DFT results

Calculations on RbTaSI2Cl2 (space group C2) with PBEsol (remark: doubtful: the cell and its end members may not have kept one structure) yield an energy of mixing from RbTaSCl4 and RbTaSI4 in the C2 structure of 7.574 meV/atom.
Calculations on RbTaSI3Cl (space group P1) with r2SCAN (remark: doubtful: the cell and its end members may not have kept one structure) yield an energy of mixing from RbTaSCl4 and RbTaSI4 in the C2 structure of 12.52 meV/atom.